Calculated properties

SiGe (space group P-6m2) (+0.75% biaxial strain in the (10-10) plane) was studied in PBEsol (remark: doubtful: the gap is so narrow that the bands may be inverted), where its CBM effective mass equals 0.32 m_e.
CuBiO2 (space group P21/m) was studied in PBEsol, where its E_form equals -0.95 eV/atom.
Fe4As3PSe4 (space group P-1, #2) (ordered P-1 structure with 50% unlike-atom pairs) was studied in SCAN+rVV10 (remark: doubtful: it includes the strain energy of another functional's geometry), where its E_form equals -0.29 eV/atom.
Within TPSS, K8NaLi3As4 (space group Imm2, #44) (remark: doubtful: it includes the strain energy of another functional's geometry) is found to have an E_form of -0.43 eV/atom.
Within r²SCAN, Ca2PdH4 (space group I4/mmm, #139) is found to have a CBM effective mass of 0.24 m_e.
Within HSE06, ScHfSn (space group P4/nmm) is found to have a density of states within about 0.2 eV of the Fermi energy of 0.381 states/eV per atom.
Within HSE12s, C10H8Br2Fe (space group P2_1, #4) (at p = 3 GPa) is found to have a computed lowest direct band-gap energy E_dir of 5.520 eV.
Within r²SCAN, La3TaS7 (space group Cmcm, #63) is found to have an E_form of -2.06 eV/atom.